Simulation summary

trigonal CoGaTaS5 [#156] by r²SCAN+rVV10 (remark: the magnetic order is undecided) → largest atomic moment 0.31 μB, magnetisation 0.05 T, size of the spin polarisation at Fermi level 65 %, lead of parallel spins over the best other order 0.0 meV per magnetic atom
orthorhombic MoPt3P5 [#29] by r²SCAN+rVV10 (remark: the magnetic order is undecided) → largest atomic moment 0.37 μB, magnetisation 0.00 T, size of the spin polarisation at Fermi level 0.00 %, lead of parallel spins over the best other order -3 meV per magnetic atom
monoclinic LiNbFe2P2 [#11] by r²SCAN → largest atomic moment 2.33 μB, magnetisation 0.05 T, size of the spin polarisation at Fermi level 18 %, lead of parallel spins over the best other order -70 meV per magnetic atom
LiCu3Mn5O12 [I212121] by r²SCAN+U → largest atomic moment 3.00 μB, magnetisation 0.83 T, lead of parallel spins over the best other order 15.9 meV per magnetic atom
cubic Hf4Ni5Sn4 [#215] by r²SCAN (remark: the magnetic order is undecided) → largest atomic moment 0.13 μB, magnetisation 0.01 T, size of the spin polarisation at Fermi level 46 %, lead of parallel spins over the best other order 2 meV per magnetic atom
Ba2V2Se5 [P-1] by r²SCAN (remark: the magnetic order is undecided) → largest atomic moment 1.91 μB, magnetisation 0.17 T, lead of parallel spins over the best other order 0.0 meV per magnetic atom
Au2RuMoO6 [P21/m] by r²SCAN+U → largest atomic moment 1.14 μB, magnetisation 0.00 T, lead of parallel spins over the best other order -42 meV per magnetic atom
triclinic CaTiP2O6 [#2] by r²SCAN+U → largest atomic moment 0.66 μB, magnetisation 0.00 T, lead of parallel spins over the best other order -3 meV per magnetic atom
orthorhombic Y3MnC4 [#71] by r²SCAN → largest atomic moment 3.14 μB, magnetisation 0.00 T, size of the spin polarisation at Fermi level 0.00 %, lead of parallel spins over the best other order -58 meV per magnetic atom
CrNb5O6 [P4/mmm] by GGA-PBEsol → largest atomic moment 1.59 μB, magnetisation 0.00 T, size of the spin polarisation at Fermi level 0.00 %, lead of parallel spins over the best other order -24 meV per magnetic atom
orthorhombic MnFeHfN3 [#25] by r²SCAN (remark: the magnetic order is undecided) → largest atomic moment 3.78 μB, magnetisation 0.40 T, size of the spin polarisation at Fermi level 5 %, lead of parallel spins over the best other order -363 meV per magnetic atom
TiV2O6 [C2/m] by r²SCAN+U (remark: the magnetic order is undecided) → largest atomic moment 0.73 μB, magnetisation 0.20 T, lead of parallel spins over the best other order 0.0 meV per magnetic atom
Fe3RhO6 [R3] by r²SCAN+U → largest atomic moment 3.90 μB, magnetisation 0.57 T, lead of parallel spins over the best other order -144 meV per magnetic atom
orthorhombic Sc2V3O6 [#62] by r²SCAN+U → largest atomic moment 2.15 μB, magnetisation 0.00 T, lead of parallel spins over the best other order -195 meV per magnetic atom
NiSi(BO3)2 [R-3] by r²SCAN+U (remark: the magnetic order is undecided) → largest atomic moment 1.74 μB, magnetisation 0.29 T, lead of parallel spins over the best other order 0.0 meV per magnetic atom
rhombohedral Li2Al2VO5 [#160] by r²SCAN+U → largest atomic moment 1.95 μB, magnetisation 0.00 T, lead of parallel spins over the best other order -328 meV per magnetic atom
triclinic NaMnFeO3 [#1] by r²SCAN+U → largest atomic moment 3.95 μB, magnetisation 0.00 T, lead of parallel spins over the best other order -148.9 meV per magnetic atom
monoclinic Fr2BiCu3F11 [#8] by r²SCAN+U (remark: the magnetic order is undecided) → largest atomic moment 0.81 μB, magnetisation 0.04 T, lead of parallel spins over the best other order -24 meV per magnetic atom
monoclinic CuO2 [#15] by r²SCAN+U → largest atomic moment 0.58 μB, magnetisation 0.00 T, lead of parallel spins over the best other order -42 meV per magnetic atom
monoclinic BaV3Au [#12] by r²SCAN (remark: the magnetic order is undecided) → largest atomic moment 1.77 μB, magnetisation 0.00 T, size of the spin polarisation at Fermi level 0.00 %
monoclinic FeWCl6 [#8] by r²SCAN+U+rVV10 (remark: the magnetic order is undecided) → largest atomic moment 3.97 μB, magnetisation 0.00 T
tetragonal Ti5Cu8Ga3 [#123] by r²SCAN (remark: the magnetic order is undecided) → largest atomic moment 0.68 μB, magnetisation 0.00 T, size of the spin polarisation at Fermi level 0.00 %, lead of parallel spins over the best other order -3 meV per magnetic atom
Cu6SnO8 [Fm-3m] by r²SCAN+U → largest atomic moment 0.62 μB, magnetisation 0.00 T, lead of parallel spins over the best other order -48 meV per magnetic atom
monoclinic YNi4PSe4 [#12] by r²SCAN+rVV10 (remark: the magnetic order is undecided) → largest atomic moment 0.17 μB, magnetisation 0.02 T, size of the spin polarisation at Fermi level 10 %, lead of parallel spins over the best other order 0.0 meV per magnetic atom